DFT results

A neutral O vacancy in BaIn3Ta4O12 (R-3m) (O-rich) was studied in r2SCAN meta-GGA, where its ΔEf equals 5.84 eV.
Within r2SCAN meta-GGA, a neutral cobalt vacancy in HfCo₂Si₂ (I4/mmm) (Co-rich) is found to have a ΔEf of 1.29 eV.
Within r2SCAN meta-GGA, a neutral nitrogen vacancy in Ni₄Pd₂In₂N (P4/mmm) (N-rich) is found to have a ΔEf of 0.54 eV.
Within r2SCAN+rVV10, a neutral Te vacancy in LaZnAsTe (P3m1) (Te-rich) is found to have a ΔEf of 3.50 eV.
Within r2SCAN meta-GGA, a neutral O vacancy in GaVO4 (Cmcm) (O-rich) is found to have a ΔEf of 4.97 eV.
A neutral Ag vacancy in Ag3AuSe2 (I4132) (Ag-rich) was studied in r2SCAN+rVV10, where its ΔEf equals 0.48 eV.
Within r2SCAN+rVV10, a neutral selenium vacancy in Sr₂Ca₅Zn₂As₂Se₆ (P3̄m1) (Se-rich) is found to have a ΔEf of 5.20 eV.
Within r2SCAN meta-GGA, a neutral carbon vacancy in Pa₂UTa₃C₆ (P6₃/mcm) (C-rich) is found to have a ΔEf of 2.06 eV.